Simulation summary

TiZrSr2O6 in Pmm2, at 2 GPa by PBEsol → average electron effective mass 1.85 m0
iron monosilicide in F-43m by r2SCAN → net spin moment 1.14 μB per atom [expt.: FeSi (phase not stated): saturation moment per atom 0.1 μB (5 K, disordered alloy, per Fe atom, magnetisation measurements)]
wurtzite cuprous chloride in P63mc by PBE → lowest q = 0 optical phonon frequency ν_opt (minus sign if imaginary) 35.18 cm⁻¹
cubic MoZnSr2O6, -2% uniaxial strain along [001] by HSE03 → theoretical minimum direct band gap 3.449 eV
PtPdF8 in C2 by PBEsol (remark: doubtful: the k-points may have missed a band edge, or a crossing of bands) → average electron effective mass 3.63 m0
Mo3Hf2C5 in R-3m by PBEsol → volume 10.9 Å3/atom
AlInYN3 in I4mm, at 10 GPa by PET-OMAD-S (machine-learned potential) → volume 11.4 Å3/atom
yttrium nickel borocarbide in I4/mmm, -1.5% biaxial strain in the (110) plane by PBEsol → length of lattice vector a 3.499 Å, unit-cell parameter c 10.15 Å, mass density 6.413 g/cm³, average nearest-neighbor distance 1.830 Å, distance from nickel to the closest atom in its first coordination shell 2.042 Å, first-shell Ni bond distance (max.) 2.042 Å [expt.: unstrained YNi2B2C (I4/mmm): a = 3.527, c = 10.553 Å (100 K)]